Calculations on Cu_Zn in trigonal ordered Mg0.5Zn0.5O in P3m1, no. 156 (sublattice concentration 1/9) with DFT (PBE) yield a substitution energy of 2.6 eV.

Calculations on Br_Se (site 5 of 5) in trigonal ordered NbS0.75Se1.25 in P3m1, no. 156 (sublattice concentration 1/15) with DFT-LDA (remark: doubtful: it includes the strain energy of another functional's geometry) yield a substitution energy of -0.8 eV.

With PET-OMat-S (machine-learned potential), we obtain for Si_Ga (site 4 of 5) in trigonal Ga5AlSb6 in P3m1, no. 156 (sublattice concentration 1/15) a substitution energy of 1.0 eV.

Calculations on S_N (site 5 of 6) in monoclinic AlBN2 in Cm, no. 8 (sublattice concentration 1/18) with MACE-MPA-0 (machine-learned potential) (remark: doubtful: it includes the strain energy of another functional's geometry) yield a substitution energy of 2.2 eV.

With SevenNet-l3i5 (machine-learned potential), we obtain for O_N in rhombohedral ordered Sc0.5In0.5N in R-3m, no. 166 (sublattice concentration 1/14) a substitution energy of -2.4 eV.

With DFT (PBEsol), we obtain for Fe_Zn (site 3 of 3) in monoclinic ordered Mg0.4Zn0.6O in Cm, no. 8 (sublattice concentration 1/9) a substitution energy of 1.5 eV.

With PET-OMat-S (machine-learned potential), we obtain for Y substituting for La in LaB6 in Pm-3m (1 in 8) a substitution energy of 1.1 eV.

With DFT (PBEsol), we obtain for Zn_In (site 1 of 2) in trigonal In2GaSb3 in P3m1, no. 156 (sublattice concentration 1/8) a substitution energy of 0.2 eV.

With DFT (PBEsol), we obtain for Pb_Al in rhombohedral ordered ScIn0.5Al0.5O3 in R3, no. 146 (sublattice concentration 1/4) a substitution energy of 6.5 eV.

With optB88-vdW, we obtain for P substituting for Te in W2S3Te in Pmn21 (1 in 4) (remark: doubtful: it includes the strain energy of another functional's geometry) a substitution energy of 0.2 eV.

With PET-OMAD-S (machine-learned potential), we obtain for B_C in antiperovskite MgCNi3 (sublattice concentration 1/8) a substitution energy of -0.4 eV.

Calculations on Ge_Al (site 1 of 2) in monoclinic ordered In0.4Ga0.2Al0.4Sb in Cm, no. 8 (sublattice concentration 1/6) with PET-OMAD-S+D3(BJ) (machine-learned potential) yield a substitution energy of 0.6 eV.

Calculations on Sb substituting for Ge in SiGeO4 in Cmmm (1 in 4) with DFT (PBEsol) (remark: doubtful: it includes the strain energy of another functional's geometry) yield a substitution energy of 3.7 eV.

Calculations on F_O in cubic K2TaBiO6 in Fm-3m, no. 225 (sublattice concentration 1/18) with SevenNet-l3i5 (machine-learned potential) yield a substitution energy of -2.1 eV.

Calculations on Sn substituting for As in SrAuAs in Cmcm (under +3% of biaxial strain in the (10-10) plane (on the ordered crystal's own axes), 1 in 8) with r2SCAN+D3(BJ) (remark: doubtful: it includes the strain energy of another functional's geometry) yield a substitution energy of 0.7 eV.

With optB88-vdW, we obtain for Mn_Mg in cubic CaMg4Y in F-43m, no. 216 (sublattice concentration 1/16) (remark: doubtful: it includes the strain energy of another functional's geometry) a substitution energy of 1.0 eV.